DFT results

formula  case  method  remark  log₁₀ of uptake rate on oxidized W over HfO2 (lower limit, 150 °C)  log₁₀ of uptake rate on oxidized W over HfO2 (lower limit, 250 °C)  log₁₀ of uptake rate on oxidized W over HfO2 (lower limit, 350 °C)  upper limit of log10 of the uptake rate on oxidised W over that on HfO2 at 150 °C  upper limit of log10 of the uptake rate on oxidised W over that on HfO2 at 250 °C  upper limit of log10 of the uptake rate on oxidised W over that on HfO2 at 350 °C
non-crystalline WO3 bearing 4.1 surface OH per nm² to mimic the native oxide of W metal in comparison with non-crystalline HfO2 bearing 6.7 surface OH per nm²  initial uptake of tetrakis(dimethylamido)hafnium after the inhibitor acetylacetone (enol) (100 Pa; a full layer wherever it stays), precursor pressure of 10 Pa  transition-state theory on r2SCAN+rVV10 (no better than guessing on published processes)  this method missed its lab check on sticking probabilities; first steps on ideal surfaces, not a film's selectivity; one patch of a glass that a learned potential made; the limits are for a further step that takes 1 s or no time; this approach missed its lab check on selectivity; uptake on HfO2 may be too low; uptake on oxidised W is rough  14.0  13.3  12.8  20.8  21.5  21.6